zinc-blende Si0.5Ge0.5 [F-43m, #216], Au replacing Si, an ordered alloy, charge +1, spin 1, about C1 symmetry, nucleus: Ge with 3 Si at 2.38 to 2.41 Å and 1 Au at 2.49 Å, 2.49 Å from the atom with the most spin
functional: HSE
remark: the ground state is unsure
site spin magnetisation (Voronoi-cell integration): 0.234 electrons
spin-up minus spin-down s occupation in the atom's PAW sphere: 0.012 electrons
p-orbital spin population in the atom's PAW sphere: 0.123 electrons
d contribution to the site's PAW-sphere spin magnetisation: 0.004 electrons

dissociation of adsorbed SiHCl3 into SiCl3* and H* on Si-terminated CoSi2(111) bearing 3.4 acetylacetonate per nm², 1.49 nm² cell, acac: acetylacetonate
functional: RPBE//rev-vdW-DF2
remark: the layer has a lower arrangement that the search missed; counts from the reactant's rearranged layer; the barrier may be too low, as DFT didn't follow the whole path; a lower path may have been missed
transition-state energy relative to the gas-phase reactant: 3.18 eV

aqueous [Ag(C2H7NO)(OH)], linear, singlet, ligand bound by 1 amine N, protonated at alcohol O; ligand, in any protonation state: ethanolamine
functional: ωB97M-V/SMD//B3LYP-D4 with no outer waters
intrinsic atomic orbital (IAO) charge of the Ag atom: 0.63 e
intrinsic atomic orbital charge on the ethanolamine ligand: 0.18 e
net IAO charge on coordinated hydroxide: -0.80 e
IAO charge on the most positive H: 0.401 e

amorphous indium-gallium oxide (1:1 In:Ga), Ga atom (bonded to 4 O; 3.93 Å from the defect) at an O vacancy holding two H (charge 0; as two H on metals; the missing O was bonded to 2 In and 2 Ga; nearest metals Ga at 2.2 Å, Ga at 2.2 Å, In at 2.3 Å, In at 2.8 Å and In at 3.4 Å)
functional: r²SCAN
remark: not checked against measurements; a learned potential made the glass; with the core hole its sign may differ
ΔEB(Ga 1s, initial state) with respect to the pristine-film Ga average: 0.22 eV
change in the atom's initial-state Ga 1s binding energy on introducing the defect: 0.13 eV

an O vacancy with added H and F near the interface of HfO2/SiO2 on Si(001), 0.1 Å into the amorphous SiO2 from interface 1, the upper (001) face of Si against SiO2
functional: HSE
remark: one site in one model; not checked against measurements
reaction energy for passivation exchanging atoms with gas-phase H2 and F2, Fermi level at mid-gap of Si, exothermic negative: -4.01 eV
passivation reaction energy (negative if exothermic) from HF (Fermi level at mid-gap of Si): -1.11 eV

Si(OH)3-NHSiH3 + HF reaction in water (Si–N bond breaking, silicon nitride cluster model), 4 further explicit waters, etchant at 1 mol/L, associative path
functional: B3LYP-D4/C-PCM
remark: this method missed its lab check; ωB97M-V's Si-N barriers are far below those from measured etch rates
Gibbs free energy increase at 25 °C between the two points that define the ωB97M-V barrier: 54.7 kJ/mol

zinc-blende gallium monoarsenide, H interstitial complexed with Si replacing Ga, charge +1, spin 1/2, about C3v symmetry, nucleus: Ga with 4 As at 2.44 to 2.46 Å, 5.88 Å from the atom with the most spin, mean of 3 alike
functional: HSE
remark: this charge is never the stable one; the isotropic part lacks core polarization
gallium-69 hyperfine parameter along the principal axis of weakest coupling: 39.5 MHz
⁶⁹Ga A-tensor eigenvalue of intermediate magnitude: 39.8 MHz
principal value of A(⁶⁹Ga) with the greatest magnitude: 50.2 MHz

copper [Fm-3m, #225], cleavage fracture on a (100) plane decorated with Sc_Cu substitutional defects, 3.92 Sc per nm² or 1 per 4 primitive cells of the plane, neutral cell, cut between atomic planes 1.79 Å apart
functional: r²SCAN
remark: not checked against measurements
Griffith work of fracture after relaxation (both fracture surfaces together): 3.07 J/m^2